Crystal; Theory; Remark; Result
RuOF(ads) → RuF(ads) + O(ads) on the Ru(0001) surface; rev-vdW-DF2; this method missed its lab check; activation barrier from the adsorbed reactant 0.25 eV
SiH2F2(ads) → SiH2F(ads) + F(ads) on the Mo(321) surface; r2SCAN+rVV10//rev-vdW-DF2; "the same calculation in rev-vdW-DF2 missed its lab check; it probably has a faster way to split; further bonds break past the saddle"; "activation barrier from the adsorbed reactant 0.36 eV; energy of the transition state relative to the gas-phase reactant -1.98 eV"